orthorhombic CrFeH (space group Pmma) ((100) in-plane biaxial strain of -0.75%) was studied in r2SCAN, where its maximum distance from Cr to its first-shell neighbors equals 1.850 angstrom and its (100) out-of-plane strain equals 0.455 %.